Computed values

the gas-phase dissociative electron attachment e⁻ + TiCl4(NCMe) → TiCl3(NCMe) + Cl⁻ (NCMe: acetonitrile) was studied in CCSD(T)//ωB97X-D3(BJ) (remark: not checked against measurements; some of this molecule's thresholds have a large triples correction), where its reaction threshold energy from thermochemistry at 0 K equals -0.29 eV. Within r2SCAN ΔSCF, a complex of a boron-on-indium substitution and hydrogen in an interstitial position in indium(III) phosphide (charge +1, atom: P with 1 B at 1.96 Å and 3 In at 2.64 to 2.66 Å, 2.0 Å from the defect) (remark: such values missed their lab check, which had only other elements; one k-point can split like atoms by about 0.3 eV) is found to have a P 2p core-level shift relative to the perfect crystal of 0.74 eV, an initial-state P 2p binding-energy shift with respect to the pristine crystal of 0.70 eV and a ΔEB(P 2p) due to final-state effects (vs. the pristine host) of 0.04 eV. A C atom (bonded to H, N and C) of intact adsorbed pyridine on unpassivated diamond (100) 2×1 with symmetric dimers (surface concentration Γ = 0.99 nm⁻²) was studied in PBEsol ΔSCF on r2SCAN+rVV10 geometries (remark: not checked against measurements), where its ΔEB(C 1s) vs. C bonded to H, N and C in gas-phase pyridine equals -0.37 eV. A complex of a barium-on-hafnium substitution and a sulfur-on-oxygen substitution in monoclinic hafnia [P21/c] (charge +2, on the O site with 3 Hf at 2.04 to 2.14 Å, atom: S with 2 O at 1.65 to 1.66 Å, 4 Hf at 2.47 to 3.31 Å and 1 Ba at 3.14 Å, part of the defect) was studied in HSE06 ΔSCF on r2SCAN geometries (remark: such values missed their lab check, which had only other elements), where its S 2p core-level binding energy shift relative to substitutional S on the O site in charge state 0 equals 5.17 eV. Within ωB97M-V//ωB97X-D3(BJ), the gas-phase dissociation Zr(NMe2)3(OSiH3)⁺ → Zr(NMe2)2(OSiH3) + NMe2⁺ (rearranged) (remark: not checked against measurements) is found to have an energy change on dissociation at 0 K of 2.47 eV. Within RPBE at r2SCAN's lattice, a complex of a sulfur-on-arsenic substitution and a vacancy on the indium sublattice in CuAu-type In0.5Ga0.5As (In and Ga in alternate (001) planes (the real alloy is mostly random), charge -2, Cs symmetry, local vibrational mode: the only one) (remark: may lie within the host's longitudinal optical band) is found to have a harmonic vibrational frequency (64-site supercell, single k-point) of 280 1/cm. Nb substituted for one Ti atom 0.2 Å below the TiN(100) surface was studied in BEEF-vdW on rescaled rev-vdW-DF2 geometries (remark: the same calculation in rev-vdW-DF2 missed its lab check on pure metals; reference state: run without spin, though it may be magnetic), where its ΔE_seg (this site minus the equivalent site at 4.2 Å depth) equals -0.19 eV. Within PBEsol, TaIr [Pmma] (remark: not checked against measurements; the lattice has imaginary phonons at 295 K in one or more functionals) is found to have a ρ₀λ product along a (constant mean free path approximation) of 11.1 ×10⁻¹⁶ Ω m², a ρ₀λ product along b (constant mean free path approximation) of 6.53 ×10⁻¹⁶ Ω m², a c-axis ρ₀λ figure of merit in the constant-mean-free-path approximation of 9.54 ×10⁻¹⁶ Ω m² and a (ρ₀λ)_avg, average over transport directions, constant mean free path of 8.63 ×10⁻¹⁶ Ω m². Within ωB97M-V/C-PCM//B3LYP-D4, hydrolytic cleavage of the molybdenum–oxygen bond of the MoO3 model compound MoO2(OH)-OMoO2OH by H3O⁺ in aqueous acid (reactants plus 4 explicit H2O, etchant conc. 1 M, hydrolysis route) (remark: this method missed its lab check; the change with temperature is unreliable; the metal has fewer neighbors than in many solids, so may react far more easily than its film; the metal may hold too few waters; ωB97M-V's barriers on metals are below measured ones; forms with a further bridge, which can be much lower, were left out) is found to have a log10 k (Eyring, per bond, k in s⁻¹, 80 °C, 1 M etchant) of 7.6 and a log10 k (Eyring, per bond, k in s⁻¹, 160 °C, 1 M etchant) of 6.5. Within r2SCAN ΔSCF on r2SCAN+rVV10 geometries, a surface Al atom (bonded to F and 3 N; 1.7 Å below the adsorbate-free surface's top heavy atom; one of 3 alike) beside intact adsorbed ZnEt2 on AlN(0001) with a 3:4 ratio of adsorbed F to top-layer Al (surface concentration Γ = 1.00 nm⁻²) (remark: its lab check passed, but had no case like this; the slab has an unscreened polarization field; the slab's own field lowers the top's lines by roughly 0.55 eV against the substrate's; its calibration, in a metal, may not carry over; at best metastable, as a reacted form is lower; a bond of the surface opens) is found to have an Al 2p3/2 binding energy (referenced to the vacuum level of the adsorbate-free surface, calibrated to one measured line) of 79.70 eV. Within DD-PBE0 on HSE06 geometries, Al on Ge's site next to Ga on Ge's site in rutile GeO2 [P42/mnm] (charge 0, spin 1, about Cs symmetry, nucleus: Ge with 6 O at 1.83 to 1.95 Å, 1.95 Å from the atom with the most spin) (remark: the isotropic part lacks core polarization) is found to have an isotropic component of the germanium-73 hyperfine tensor of 4.33 MHz and an anisotropic ⁷³Ge hyperfine coupling constant b (A∥ = a + 2b) of 0.15 MHz. Within r2SCAN+rVV10, Co(0001)-supported Re5 cluster (lowest total energy among the structures sampled, no cluster-surface reaction) (remark: this method missed its lab check; the program warned about an electronic state) is found to have a ΔE for detaching one adatom to infinite separation on the surface of 1.71 eV. CH3F on Al/Cu-terminated η2-CuAl(001) (axis setting b < c < a) was studied in r2SCAN+rVV10//rev-vdW-DF2 (remark: the same calculation in rev-vdW-DF2 missed its lab check on binding energies), where its harmonic Gibbs free energy of adsorption at 10 Pa and 200 °C equals 0.61 eV, its harmonic Gibbs free energy of adsorption at 10 Pa and 300 °C equals 0.81 eV and its harmonic Gibbs free energy of adsorption at 10 Pa and 400 °C equals 1.02 eV. A Zn atom (bonded to 4 O; to 5 O without the defect; 2.11 Å from the defect) at an O vacancy (charge +2; the missing O was bonded to 2 Ga and 1 Zn; nearest metals Zn at 2.1 Å, Ga at 2.4 Å, Ga at 2.6 Å, Ga at 2.9 Å and Ga at 3.2 Å) in amorphous Ga-Zn oxide (Ga:Zn = 5:1) was studied in r2SCAN (remark: such values missed their lab check; a learned potential made the glass), where its ⁶⁷Zn quadrupole coupling constant (C_Q) equals 25.4 MHz and its quadrupolar asymmetry parameter ηQ equals 0.15. Within r2SCAN + Landauer transport, Ti at the Σ3 (111)[1-10] symmetric tilt grain boundary (coherent twin) in fcc Al (substituting for Al, 7.24 solute atoms per nm²) (remark: this method missed its lab check on pure metals' clean boundaries; the solute hardly binds there; the solute's site lies off the boundary plane; may not be converged) is found to have a RA_doped − RA_clean of 0.717 fΩ m², a Sharvin-corrected specific resistance of 0.852 fΩ m², an average electron reflection coefficient of 54.4 % and an area-normalised Landauer conductance, G/A of 0.6379 ×10¹⁵ S/m². Sn diffusion along the Σ5(210)[001] STGB in fcc Rh was studied in r2SCAN (remark: this method missed its lab check), where its migration energy of the Sn–vacancy pair on Rh sites along [001] equals 1.59 eV, its migration energy of the Sn–vacancy pair on Rh sites along [1-20] equals 2.07 eV, its barrier to tin migration by an interstitial or interstitialcy mechanism along [001] equals 1.30 eV and its barrier to tin migration by an interstitial or interstitialcy mechanism along [1-20] equals 1.84 eV. Within ωB97M-V//r2SCAN+rVV10, the reaction O-SnCl3* + H2O → O-SnCl2(OH)* + HCl (co-reactant's ligand exchange; following O-H* + SnCl4 → O-SnCl3* + HCl; the grafted Sn is bonded to one O and one OH of the surface) on hydroxylated bixbyite In2O3(111), with 3.4 bridging OH per nm² (1.78 nm² cell) (remark: r2SCAN+rVV10 missed its lab check on barriers; no saddle was found; the barrier may be largely the molecule's release from another site) is found to have an activation barrier from the adsorbed state of 1.62 eV. rock salt-type AlN:Mg,Ge (16.7% Mg, 16.7% Ge, relative to all cations) (fully relaxed, single Al32Mg8Ge8N48 SQS) was studied in r2SCAN+rVV10, where its mean Bader net atomic charge on aluminum equals 2.54 e, its mean Bader net atomic charge on germanium equals 2.17 e, its mean Bader net atomic charge on magnesium equals 1.72 e and its mean Bader net atomic charge on nitrogen equals -2.34 e. Within harmonic transition-state theory on r2SCAN+rVV10//rev-vdW-DF2, the elementary step SiH3Cl* → SiH2Cl* + H* on CoSi2(111) (Si termination) with acac pre-adsorbed at 3.4 per nm² (1.49 nm² cell, acac: acetylacetonate) (remark: the same calculation in rev-vdW-DF2 missed its lab check on clean surfaces' barriers; the layer has a lower arrangement that the search missed; a lower path, on which other bonds change too, may exist; a lower path may have been missed; DFT didn't follow the whole path) is found to have a log10 kf(200 °C) in s⁻¹ of 0.4, a log10 kf(300 °C) in s⁻¹ of 2.2, a log10 kf(400 °C) in s⁻¹ of 3.5 and a log10 of the reactive sticking probability at 300 °C, assuming no blocking by the layer of -10.8. Within ωB97M-V//r2SCAN+rVV10, the reaction Cu* + Br* + NH3(g) → Cu vacancy + CuBr(NH3)(g) at a top Cu atom (originally bonded to 3 Br) on (110) facet of CuBr (1.78 nm² supercell) (remark: not checked against measurements; the whole slab distorted, so it may not be the real surface) is found to have an overall reaction energy, normalized per atom removed of 1.09 eV. A C atom (in C7H9; bonded to 2 H and 2 C) of the adsorbed product of the step Ru(EtCp)2 → Ru(EtCp)* + EtCp* on bare Ir(111) surface (surface concentration Γ = 0.98 nm⁻²) was studied in r2SCAN on r2SCAN+rVV10 geometries (remark: the product may have lower forms), where its net Bader charge of the carbon atom in the ground state equals 0.04 e, its Bader charge on core-ionised C, counting the hole's positive charge equals -1.09 e and its adsorbate Bader electron gain in the core-hole state (overstates charge transfer) equals 0.71. An Al atom (bonded to 3 O at 1.78 to 1.89 Å and 1 Hf at 3.10 Å; 1.4 Å from the defect's centre; at the interface) at an O vacancy (charge 0; 0.1 Å into the amorphous Al2O3 from the interface) in a stack of amorphous HfO2 on an amorphous Al2O3 substrate was studied in r2SCAN ΔSCF on HSE06 geometries (remark: atoms' shifts narrowly missed their lab check; one small model of the interface; a lower structure may be missing; the frozen core made Al's shifts 12% off in test molecules), where its Al 2p chemical shift from the average binding energy in the bulk-like region of the amorphous Al2O3 in the absence of the defect equals -1.45 eV. initially unpassivated ruthenium (10-10) surface with chlorine adsorbed to an areal density of 2.2 atoms/nm² (0.92 nm² supercell) was studied in r2SCAN+rVV10 (remark: from a provisional projection; its electronic state is in doubt; r2SCAN+rVV10's magnetism here may be an artefact), where its baseline mean ICOHP per surviving Ru–Ru back bond, prior to modification, surface Ru that goes on to bond 1 added Cl equals -1.64 eV and its back-bond strength as mean ICOHP after modification, intact Ru–Ru bonds of surface Ru bonded to 1 added Cl equals -1.55 eV. Within LAK on r2SCAN geometries, an O atom (bonded to 3 Ga; to 2 Ga and 1 Zn without the defect; 1.93 Å from the defect) at an O vacancy (charge 0; the missing O was bonded to 3 Ga; nearest metals Ga at 1.5 Å, Ga at 1.9 Å, Ga at 2.2 Å, Ga at 3.1 Å and Zn at 3.4 Å) in amorphous Ga-Zn-O with Ga:Zn = 2:1 (remark: such values missed their lab check; a learned potential made the glass; includes a lasting rearrangement of the glass) is found to have an electric quadrupole coupling constant C_Q of the O-17 nucleus of 5.11 MHz.